A germanium monovacancy in α-quartz GeO2 (charge-state-specific ground-state geometry) was studied in HSE06 (remark: depends on the cell's size; not checked against measurements), where its relaxation volume in charge state 0 equals -7.6 Å³, its dE_f/dε for biaxial strain in the (001) plane, tension positive, q = 0 equals -98 meV/%, its strain sensitivity of the defect formation energy under [100] uniaxial tensile stress, signed minimum over orientations (q = 0) equals -82 meV/% and its strain derivative of the defect formation energy for uniaxial stress along [100] (tensile strain positive), charge state 0, maximum over defect orientations equals 25 meV/%.
Within r2SCAN-D4//ωB97X-D3(BJ), TaO⁻ formation by electron attachment to gas-phase TaOCl with loss of a neutral chlorine atom (remark: not checked against measurements; a ground state's spin is unsure; lacks the spin-orbit correction) is found to have a thermochemical threshold at 0 K of 3.76 eV.
A Ti atom (in Cl3Ti; bonded to 3 Cl, and to Ru of the surface) of the adsorbed product of the step TiCl4 → TiCl3* + Cl* on bare Ru(0001) (coverage 0.99 per nm²) was studied in RPBE ΔSCF on r2SCAN+rVV10 geometries (remark: its lab check passed, but had no case like this; its calibration, in a metal, may not carry over; the product may have lower forms; less sure for a transition metal in a compound), where its Ti 2p3/2 core-level binding energy (CLBE, Fermi-level reference, aligned to one measured peak) equals 454.55 eV.
Within PBE0-D3(BJ)//ωB97X-D3(BJ), the gas-phase ion-pair formation e⁻ + SnMe2(tBu) → SnMe(tBu)⁺ + CH3⁻ + e⁻ (remark: not checked against measurements) is found to have a thermochemical threshold at 0 K of 8.82 eV.
An O atom (bonded to 1 Ga and 3 Zn; to 1 Ga and 2 Zn without the defect; 2.70 Å from the defect) at an O vacancy holding one H (charge +1; as H on metal; the missing O was bonded to 1 In, 1 Ga and 1 Zn; nearest metals Zn at 1.7 Å, Ga at 2.0 Å, In at 2.6 Å, Ga at 3.1 Å and Ga at 3.2 Å) in amorphous In-Ga-Zn oxide (In:Ga:Zn = 1:3:2) was studied in r2SCAN (remark: such values missed their lab check; a learned potential made the glass; the sign means little, as η is near 1), where its oxygen-17 quadrupolar coupling C_Q equals 3.49 MHz and its quadrupole asymmetry parameter η equals 0.93.
Within r2SCAN+rVV10//rev-vdW-DF2, the reaction cyclo[C(CH2CH3)(Si)CHCHCHCH]* → (EtCp)* + Si* on Si-terminated IrSi(011) (axes b < a < c) (remark: not checked against measurements) is found to have a ΔrE for separately adsorbed species of -0.22 eV.
An O atom (in C6H19HfInN3O2; bonded to H and In; accepting an H bond from O) of the adsorbed product of the step In-O-H* + Hf(NMe2)4 → In-O-Hf(NMe2)3* + HNMe2 (earlier: InMe3 binds at O-H and loses Me as CH4, then H2O replaces the grafted group's Me with OH, releasing CH4 (twice)) on α-cristobalite SiO2 (101) with silanol number αOH = 4.9 nm⁻² (single silanols) (θ = 0.61 nm⁻²) was studied in HSE06 ΔSCF on r2SCAN+rVV10 geometries (remark: its lab check passed, but had no case like this; the product may have lower forms), where its O 1s XPS peak position on a binding-energy scale zeroed at the adsorbate-free surface's vacuum level and calibrated with one measured line equals 537.29 eV and its O 1s binding energy shift relative to the substrate peak equals -0.66 eV.
the gas-phase reaction [InMe2I]2 → 2 InMe2I was studied in ωB97M-V//PBE0-D3(BJ), where its ΔH_diss at 298 K equals 113.5 kJ mol⁻¹, its reaction Gibbs free energy at 298 K and 1 bar equals 59 kJ mol⁻¹, its reaction Gibbs free energy at 500 K and 1 bar equals 19 kJ mol⁻¹ and its reaction Gibbs free energy at 700 K and 1 bar equals -21 kJ mol⁻¹.